Computed values

monoclinic Cu2SiS3
functional: r2SCAN
cell volume per atom: 17.4 Å3/atom